Formula & Symmetry & Theory & Result \\
\hline
Mg2CrPt3 & P4/mmm, #123 & r2SCAN meta-GGA & net spin moment 0.00 μB per atom \\
Ge3Te2Se & P31m, #157 & r2SCAN+D4 & mean atomic volume 29.9 Å3/atom \\
K3Mn2O8 & R-3m & r2SCAN meta-GGA & ΔH_f -1.73 eV per atom \\
Cr2MnC2 & Pnma, #62 & DFT (PBE) & shear modulus G 186 GPa; Young's modulus E 470 GPa \\
LiMn2RuO6 & R3 & r2SCAN meta-GGA & ρ 5.35 g cm⁻³; formation energy ΔE_cp relative to the most competing phases 43 meV atom⁻¹; cohesive energy per atom 4.96 eV per atom \\
Cs2Al4O7 & C2, #5 & r2SCAN meta-GGA & ρ 3.92 g cm⁻³; formation energy ΔE_cp relative to the most competing phases 58 meV atom⁻¹; cohesive energy per atom 5.66 eV per atom \\
ThP2 & P4/nmm & r2SCAN meta-GGA & mean atomic volume 22.0 Å3/atom \\
As2TeSeS & P1, #1 & HSE06 hybrid DFT & computed E_g 1.05 eV \\